triclinic AgCN4H4 [P-1], neutral hydrogen monovacancy (V_H) (site 4 of 4), 40-atom cell by DD-RSH-CAM (remark: doubtful: differences from other cells or methods may come from unequal k-meshes, smearings or other settings) → largest spin moment on one atom 0.206 μB
tetragonal Cu4MnSe4 [I-42m] by HSE06 → largest spin moment on one atom 4.119 μB